DFT results

We ran HSE06 on Nb substituting for B (NbB) in cubic boron phosphide (with the pure elements as reservoirs) (remark: a hybrid suits this metal reservoir poorly; not checked against measurements) and found that its formation energy (E_F = E_g/2) is 5.21 eV, its ground-state defect charge for E_F − E_V = E_g/2 is 0.00 e, its formation energy in the +2 charge state with the Fermi level at the valence band maximum is 4.18 eV, its formation energy in the +1 charge state with the Fermi level at the valence band maximum is 4.60 eV and its formation energy in the 0 charge state with the Fermi level at the valence band maximum is 5.21 eV.
When Cd substituting for Al (CdAl) in ordered AlSb0.125As0.875 (F-43m, #216) (an ordered alloy, on the 16e site with 3 As + 1 Sb neighbours at a mean 2.49 Å, with the pure elements as reservoirs) is calculated with r²SCAN with HSE06 band edges (remark: not checked against measurements), the formation energy (E_F = E_g/2) is 1.40 eV and the ground-state defect charge for E_F − E_V = E_g/2 is -1 e.
When Ir on Cd's site in zinc-blende CdTe (F-43m) (with the pure elements as reservoirs) is calculated with HSE06 (remark: a hybrid suits this metal reservoir poorly; not checked against measurements), the formation energy (E_F = E_g/2) is 2.75 eV, the ground-state defect charge for E_F − E_V = E_g/2 is 0.00 e, the formation energy in the +2 charge state with the Fermi level at the valence band maximum is 2.41 eV, the formation energy in the +1 charge state with the Fermi level at the valence band maximum is 2.55 eV, the formation energy in the 0 charge state with the Fermi level at the valence band maximum is 2.75 eV and the formation energy in the -1 charge state with the Fermi level at the valence band maximum is 4.21 eV.
When Be substituting for Ga (BeGa) in ordered Ga0.25Al0.75P (P-43m, #215) (an ordered alloy, with the pure elements as reservoirs) is calculated with r²SCAN with HSE06 band edges (remark: not checked against measurements), the formation energy (E_F = E_g/2) is 0.65 eV and the ground-state defect charge for E_F − E_V = E_g/2 is -1 e.
When Ce substituting for Al (CeAl) in CuAu-ordered Ga0.5Al0.5As (P-4m2, #115) (an ordered alloy, with the pure elements as reservoirs) is calculated with HSE06 (remark: a hybrid suits this metal reservoir poorly; not checked against measurements), the formation energy (E_F = E_g/2) is -0.23 eV, the ground-state defect charge for E_F − E_V = E_g/2 is 0.00 e and the formation energy in the 0 charge state with the Fermi level at the valence band maximum is -0.23 eV.
When interstitial P in Mg3CdTe4 (P-43m) (an ordered alloy, with the pure elements as reservoirs) is calculated with r²SCAN+rVV10 with HSE06 band edges + a polaron self-interaction correction (remark: a lower state may be missing; not checked against measurements), the formation energy (E_F = E_g/2) is 2.42 eV and the ground-state defect charge for E_F − E_V = E_g/2 is 0.00 e.
We ran rev-vdW-DF2 with HSE06 band edges on P substituting for Sb (PSb) in ordered AlSb0.75As0.25 (P-43m, #215) (an ordered alloy, with the pure elements as reservoirs) (remark: not checked against measurements) and found that its formation energy (E_F = E_g/2) is -0.86 eV and its ground-state defect charge for E_F − E_V = E_g/2 is 0.00 e.
We ran r²SCAN+rVV10 with HSE06 band edges on Ar at an interstitial site (Ar_i) in trigonal tellurium (with the pure elements as reservoirs) (remark: an unsure finite-size correction; a lower state may be missing; not converged with the cell's size; not checked against measurements) and found that its formation energy (E_F = E_g/2) is 2.45 eV and its ground-state defect charge for E_F − E_V = E_g/2 is 0.00 e.
We ran HSE06 on Pb substituting for Hf (PbHf) in CdI2-type hafnium disulfide (with the pure elements as reservoirs) (remark: a hybrid suits this metal reservoir poorly; not checked against measurements) and found that its formation energy (E_F = E_g/2) is 5.96 eV, its ground-state defect charge for E_F − E_V = E_g/2 is -1 e, its formation energy in the -1 charge state with the Fermi level at the valence band maximum is 6.89 eV and its formation energy in the -2 charge state with the Fermi level at the valence band maximum is 7.84 eV.
We ran r²SCAN with HSE06 band edges on Ba substituting for Nb (BaNb) in B-niobium pentoxide (with the pure elements as reservoirs) (remark: not converged with the cell's size; not checked against measurements) and found that its formation energy (E_F = E_g/2) is 6.26 eV and its ground-state defect charge for E_F − E_V = E_g/2 is -1 e.
When Zr substituting for Ga (ZrGa) in ordered Ga0.875Al0.125As (F-43m, #216) (an ordered alloy, on the 24g site with 4 As neighbours at a mean 2.46 Å, with the pure elements as reservoirs) is calculated with r²SCAN with HSE06 band edges (remark: not checked against measurements), the formation energy (E_F = E_g/2) is 0.49 eV and the ground-state defect charge for E_F − E_V = E_g/2 is 1 e.
When Si substituting for S (SiS) in ordered GeSe0.75S0.25 (P-1, #2) (an ordered alloy, with the pure elements as reservoirs) is calculated with rev-vdW-DF2 with HSE06 band edges (remark: not checked against measurements), the formation energy (E_F = E_g/2) is 2.35 eV and the ground-state defect charge for E_F − E_V = E_g/2 is -2 e.
When Se substituting for O (SeO) in cubic scandium oxide (Ia-3, #206) (with the pure elements as reservoirs) is calculated with rev-vdW-DF2 with HSE06 band edges (remark: not checked against measurements), the formation energy (E_F = E_g/2) is 6.16 eV and the ground-state defect charge for E_F − E_V = E_g/2 is 0.00 e.
We ran rev-vdW-DF2 with HSE06 band edges on Ge substituting for Se (GeSe) in ordered Mg0.25Zn0.75Se (P-43m, #215) (an ordered alloy, with the pure elements as reservoirs) (remark: not checked against measurements) and found that its formation energy (E_F = E_g/2) is 3.78 eV and its ground-state defect charge for E_F − E_V = E_g/2 is 0.00 e.
We ran rev-vdW-DF2 with HSE06 band edges on Au at an interstitial site (Au_i) in dysprosium oxide (Ia-3, #206) (with the pure elements as reservoirs) (remark: a lower state may be missing; the guest's 4f shell is frozen; not checked against measurements) and found that its formation energy (E_F = E_g/2) is 4.07 eV and its ground-state defect charge for E_F − E_V = E_g/2 is 1 e.
We ran HSE06 on Pb on Mg's site in rutile MgF2 (P42/mnm) (with the pure elements as reservoirs) (remark: not checked against measurements) and found that its formation energy (E_F = E_g/2) is 5.79 eV, its ground-state defect charge for E_F − E_V = E_g/2 is 0.00 e, its formation energy in the +2 charge state with the Fermi level at the valence band maximum is 0.55 eV, its formation energy in the +1 charge state with the Fermi level at the valence band maximum is 2.88 eV, its formation energy in the 0 charge state with the Fermi level at the valence band maximum is 5.79 eV and its formation energy in the -1 charge state with the Fermi level at the valence band maximum is 14.97 eV.